According to PBEsol, tetragonal NiTiGe in P4/nmm has a theoretical band gap of 0.0 eV.

According to PBEsol, orthorhombic Al4CoLa in Pmma (uniaxial strain ∥ [001]: -0.8%) has a theoretical band gap of 0.0 eV.

According to HSE06@PBE, orthorhombic AlB2N3 in Amm2 (under 2 GPa) has a theoretical band gap of 3.7 eV.

At the HSE03 level, tetragonal Zr2BiKO6 in P4/mmm shows a theoretical band gap of 3.2 eV.

According to SCAN, PtNiGe2 in Pmc21 has a theoretical band gap of 0.0 eV.

At the HSE06@PBE level, willemite-II Si3N4 shows a theoretical band gap of 5.5 eV. In the lab, Si3N4 (amorphous) shows a band gap of 5.0 eV (approximate value).

At the LDA level, cubic TlLiNa2F6 in Fm-3m shows a theoretical band gap of 3.3 eV.

At the PBEsol level, cubic BaTiO3 in Pm-3m shows a theoretical band gap of 1.7 eV. In experiments on it, the band gap is 3.41 eV (thermal gap from high-temperature equilibrium conductivity (above 600 C), conductivity minimum vs PO2).

At the LDA level, orthorhombic AlScGaN3 in Imm2 shows a theoretical band gap of 1.5 eV.

According to vdW-DF-C09, tetragonal ZrHfS4 in P-4m2 has a theoretical band gap of 0.7 eV.

According to PBE+D3(BJ), ZrSnS4 in P2/m (at 1.5 GPa) has a theoretical band gap of 0.0 eV.

According to PBE, hexagonal SnMgNa2 in P63/mmc (under biaxial strain of -1.5% in the (0001) plane) has a theoretical band gap of 0.0 eV.